TiPdGe in Pnma, ε_[001] = -0.5%, uniaxial / r²SCAN (remark: doubtful: the average over energy may be far from the value at the Fermi level itself, and can even change the other way) / DOS within ~0.4 eV of EF 0.411 states/eV per atom
LaY5As6 in C2/m / HSE / DOS within ~0.4 eV of EF 0.063 states/eV per atom
Zr2Ti2Cr3N7 in R3m / optPBE-vdW / DOS within ~0.4 eV of EF 0.402 states/eV per atom / spin polarization P close to the Fermi level 4.97 % / largest local spin magnetic moment μ_spin 2.379 μ_B
Co4Au in I4/m, ferromagnetic (001) planes stacked antiferromagnetically / GGA-PBEsol / DOS within ~0.4 eV of EF 2.361 states/eV per atom / largest local spin magnetic moment μ_spin 0.000 μ_B / E − E(FM start) 244.2 meV per Co atom
CeSi2 in I41/amd / HSE / DOS within ~0.4 eV of EF 0.931 states/eV per atom
Sn5S7 in P-3m1, biaxial ε∥ = -0.8%, (0001) plane / r2SCAN+rVV10 / DOS within ~0.4 eV of EF 0.352 states/eV per atom / average in-plane normal stress (+ tensile, − compressive) -0.880 GPa
Ti6NbAl5 in P2/m, under an applied pressure of 4 GPa / WC / DOS within ~0.4 eV of EF 0.816 states/eV per atom
TiIrSi in Pnma, -1% uniaxial strain along [001] / GGA-PBEsol / DOS within ~0.4 eV of EF 0.636 states/eV per atom / E_strain 1.436 meV/atom / uniaxial stress σ (positive in tension) -3.161 GPa